DFT results

compound	case	functional	remark	result
bare TiN(100)	bis(N,N'-diisopropylacetamidinato)manganese adsorbed on a full inhibitor layer of aniline (bound by aniline → C6H6N* + ½ H2; 4.5 per nm²), 1.78 nm² cell, gas at 10 Pa	transition-state theory on r2SCAN+rVV10	not checked against measurements; with estimated vibrations	log10 of the equilibrium site occupancy (fraction of sites) by the intact molecule at 250 °C, neglecting reactions -10.8
clean Cu(111) surface	bis(ethylcyclopentadienyl)ruthenium adsorbed on a full inhibitor layer of 1,2-ethanedithiol (bound by ethanedithiol → C2H5S2* + ½ H2; 6.1 per nm²), 1.48 nm² cell, gas at 10 Pa	transition-state theory on r2SCAN+rVV10	not checked against measurements; with estimated vibrations	log10 of the equilibrium site occupancy (fraction of sites) by the intact molecule at 250 °C, neglecting reactions -8.1
clean W(110) surface	MoCl5 adsorbed on a full inhibitor layer of pinacolborane (bound by HBpin → BC6H12O2* + ½ H2; 2.7 per nm²), 1.48 nm² cell, gas at 10 Pa	transition-state theory on rev-vdW-DF2//r2SCAN+rVV10	not checked against measurements; each molecule is taken to wait as the bound ion; it binds more strongly between the inhibitors; the adsorbed precursor is ionized, so this holds only at about one per cell; with estimated vibrations	log10 of the equilibrium site occupancy (fraction of sites) by the intact molecule at 400 °C, neglecting reactions -0.5
monoclinic HfO$_2$(001) after amination to coverages of 3.8 nm⁻² bridging NH$_2$ and 3.8 nm⁻² bridging OH	HfCl4 adsorbed on a full inhibitor layer of butanethiol (bound by BuSH + NH2* → C4H9S* + NH3; 3.8 per nm²), less one molecule per cell,, 1.06 nm² cell, gas at 10 Pa	transition-state theory on ωB97M-V//r2SCAN+rVV10	not checked against measurements; the slab has a lower form; with estimated vibrations	log10 of the equilibrium site occupancy (fraction of sites) by the intact molecule at 250 °C, neglecting reactions 0.0
clean Ru(0001) surface	RuO4 adsorbed on a full inhibitor layer of diethyl sulfide (bound by Et2S → C2H5S* + C2H5*; 2.5 per nm²), 1.57 nm² cell, gas at 10 Pa	transition-state theory on optB88-vdW//r2SCAN+rVV10	not checked against measurements; the adsorbed precursor has a lower state, perhaps behind a barrier; the inhibitors move aside, over an unknown barrier; with estimated vibrations	log10 of the equilibrium site occupancy (fraction of sites) by the intact molecule at 250 °C, neglecting reactions 0.0
amorphous SiO$_2$ with 4.1×10¹⁴ OH/cm²	Co(CO)3(NO) adsorbed, 1.45 nm² cell, gas at 10 Pa	transition-state theory on HSE06-D3(BJ)//r2SCAN+rVV10	not checked against measurements; its electronic state is in doubt; one patch of a glass that a learned potential made; the slab has a lower form	log10 of the equilibrium site occupancy (fraction of sites) by the intact molecule at 250 °C, neglecting reactions -7.1
H-terminated Si(110) (one H per top-layer Si atom)	tricarbonyl(2,3-dimethylbutadiene)ruthenium adsorbed, 1.25 nm² cell, gas at 10 Pa	transition-state theory on ωB97M-V//r2SCAN+rVV10	not checked against measurements	log10 of the equilibrium site occupancy (fraction of sites) by the intact molecule at 250 °C, neglecting reactions -9.4
bare CoSi2(111), ending in a Si-Co-Si trilayer	HfCl4 adsorbed on a full inhibitor layer of aniline (bound by aniline → C6H6N* + H*; 3.6 per nm²), 1.10 nm² cell, gas at 10 Pa	transition-state theory on rev-vdW-DF2//r2SCAN+rVV10	not checked against measurements; with estimated vibrations	log10 of the equilibrium site occupancy (fraction of sites) by the intact molecule at 250 °C, neglecting reactions -9.0
bare c-TaN(100) (distorted)	tetrakis(dimethylamido)hafnium adsorbed on a full inhibitor layer of 3-hexyne (bound by hexyne → C6H9* + ½ H2; 3.2 per nm²), 1.54 nm² cell, gas at 10 Pa	transition-state theory on rev-vdW-DF2//r2SCAN+rVV10	not checked against measurements; its electronic state is in doubt; the ideal slab's distortion is peculiar to this cell; with estimated vibrations	log10 of the equilibrium site occupancy (fraction of sites) by the intact molecule at 250 °C, neglecting reactions -9.4
bare Rh(111)	tetrakis(dimethylamido)hafnium adsorbed on a full inhibitor layer of butanethiol (bound by BuSH → C4H9S* + ½ H2; 7.0 per nm²), less one molecule per cell,, 0.99 nm² cell, gas at 10 Pa	transition-state theory on r2SCAN+rVV10	not checked against measurements; r2SCAN+rVV10's magnetism here may be an artefact; the reference layer relaxed to a lower form; with estimated vibrations	log10 of the equilibrium site occupancy (fraction of sites) by the intact molecule at 250 °C, neglecting reactions -10.0
clean Mo(110) surface	Mo(CO)6 adsorbed on a full inhibitor layer of butyltrihydroxysilane (bound by Si(nBu)(OH)3 → SiC4H11O3* + ½ H2; 5.2 per nm²), less one molecule per cell,, 1.54 nm² cell, gas at 10 Pa	transition-state theory on rev-vdW-DF2//r2SCAN+rVV10	not checked against measurements; the reference layer relaxed to a lower form; with estimated vibrations	log10 of the equilibrium site occupancy (fraction of sites) by the intact molecule at 250 °C, neglecting reactions -9.7
Si$_{0.5}$Ge$_{0.5}$(100) surface in which each Si–Ge dimer has OH on Si and H on Ge, with the OH alternating between the two sides of the row	bis(ethylcyclopentadienyl)ruthenium adsorbed, 1.22 nm² cell, gas at 10 Pa	transition-state theory on optB88-vdW//r2SCAN+rVV10	not checked against measurements; one random arrangement of the alloy	log10 of the equilibrium site occupancy (fraction of sites) by the intact molecule at 250 °C, neglecting reactions -3.4
amorphous Al$_2$O$_3$ with 7.2×10¹⁴ OH/cm²	bis(acetylacetonato)dioxomolybdenum adsorbed on a full inhibitor layer of (dimethylamino)trimethylsilane (bound by SiMe3(NMe2) + H* → SiC3H9* + C2H7N; 2.7 per nm²), 1.11 nm² cell, gas at 10 Pa	transition-state theory on ωB97M-V//r2SCAN+rVV10	not checked against measurements; one patch of a glass that a learned potential made; the slab has a lower form; with estimated vibrations	log10 of the equilibrium site occupancy (fraction of sites) by the intact molecule at 250 °C, neglecting reactions -6.0
native cobalt oxide, modelled as wurtzite CoO(0001) with 5.7 bridging OH/nm²	dicarbonyl(cyclopentadienyl)(ethyl)ruthenium adsorbed, 1.40 nm² cell, gas at 10 Pa	transition-state theory on r2SCAN+rVV10	not checked against measurements	log10 of the equilibrium site occupancy (fraction of sites) by the intact molecule at 250 °C, neglecting reactions -6.1